First-principles data

When tetragonal Zn4KAs3 (P4/mmm) is calculated with r2SCAN, the volume is 21.8 Å^3/atom.
When tetragonal Al3MgEu (I-4m2) is calculated with r2SCAN, the volume is 22.3 Å^3/atom.
We ran PBEsol on rhombohedral CrBiF6 (R-3) and found that its volume is 15.1 Å^3/atom.
We ran GFN1-xTB (tight binding) on orthorhombic ordered Sn0.25Ge0.75 (Imm2) and found that its volume is 26.1 Å^3/atom.
We ran PBEsol on orthorhombic W5Nb7 (Cmmm) and found that its volume is 16.6 Å^3/atom.
We ran PBEsol on NbRu3O8 (C2/m) (at 20 GPa) and found that its volume is 9.8 Å^3/atom.
When Sr4MgZnSb4 (Cm) (-1.5% biaxial strain in the (001) plane) is calculated with PBEsol, the volume is 31.8 Å^3/atom.
When tetragonal Bi2AgPd9 (P4/mmm) (at 8 GPa) is calculated with HSE06, the volume is 15.8 Å^3/atom.
We ran MACE-MPA-0 (machine-learned potential) on cubic Na2CsP (Fm-3m) and found that its volume is 27.0 Å^3/atom.
When tetragonal HfKCs2OF5 (I4mm) is calculated with PBEsol, the volume is 19.6 Å^3/atom.
We ran r2SCAN+SOC on tetragonal Ga4MoVZr (I-4m2) and found that its volume is 15.7 Å^3/atom.
When monoclinic SnPdTeSe3 (P21) (+2% uniaxial strain along [010]) is calculated with PET-MAD-S 1.6 (machine-learned potential), the volume is 27.3 Å^3/atom.